Calculated properties

Formula; Symmetry; System; Method; Result; experiment
Na2ZnSnS4; I-4; -; DFT-r2SCAN; "density 3.03 g/cm^3; energy above the convex hull of competing phases 28 meV per atom; atomization energy per atom 3.33 eV/atom"; -
Mn2FeNbO6; R3; -; DFT-r2SCAN; "density 5.32 g/cm^3; atomization energy per atom 5.71 eV/atom"; -
MgMn3CoNi3; Pmmm; -; DFT-r2SCAN; "density 7.10 g/cm^3; atomization energy per atom 3.99 eV/atom; electronic density of states at the Fermi level N(E_F) 0.18 per eV per atom"; -
CsMgAs; P4/nmm; -; DFT-PBE; "density 3.97 g/cm^3; atomization energy per atom 2.39 eV/atom"; -
BiMnO2Br; P4mm; -; r2SCAN+rVV10; "density 6.40 g/cm^3; energy above the convex hull of competing phases 61 meV per atom; atomization energy per atom 4.16 eV/atom"; -
RbKPd; P63/mmc; -; DFT-r2SCAN; "density 3.66 g/cm^3; atomization energy per atom 1.79 eV/atom"; -
LiYGe; Pnma; no spin; DFT-HSE06; density 4.67 g/cm^3; -
CrAs2O7; P1; -; r2SCAN+U; density 4.38 g/cm^3; -
Sc3Au4C; Immm; -; DFT-r2SCAN; "density 10.95 g/cm^3; energy above the convex hull of competing phases 229 meV per atom; atomization energy per atom 4.75 eV/atom; electronic density of states at the Fermi level N(E_F) 0.32 per eV per atom"; -
KMoCl3; C2/c; -; r2SCAN+U; "density 2.75 g/cm^3; energy above the convex hull of competing phases 125 meV per atom"; -
Tl2HgTe4; I-4; -; r2SCAN+rVV10; "density 7.42 g/cm^3; energy above the convex hull of competing phases 75 meV per atom; atomization energy per atom 2.34 eV/atom"; -
Fe3CoB2; Fmm2; -; DFT-r2SCAN; "density 7.63 g/cm^3; energy above the convex hull of competing phases 18 meV per atom; atomization energy per atom 5.42 eV/atom; electronic density of states at the Fermi level N(E_F) 0.50 per eV per atom"; -
K2ZnSn; Cmcm; -; DFT-r2SCAN; "density 3.07 g/cm^3; atomization energy per atom 1.86 eV/atom"; -
UCoNi; Cmcm; -; DFT-r2SCAN; "density 13.90 g/cm^3; energy above the convex hull of competing phases 46 meV per atom; atomization energy per atom 5.10 eV/atom; electronic density of states at the Fermi level N(E_F) 1.23 per eV per atom"; -
Na2SiO3 (disodium metasilicate); Cmc21; -; DFT-r2SCAN; "density 2.65 g/cm^3; atomization energy per atom 5.11 eV/atom"; density = 2.61 g/cm³ (298 K)
Fe2O3 (iron sesquioxide); P-3m1; -; r2SCAN+U; "density 4.90 g/cm^3; energy above the convex hull of competing phases 57 meV per atom"; Fe2O3 (hematite, R-3c): density = 5.26 g/cm³ (specific gravity)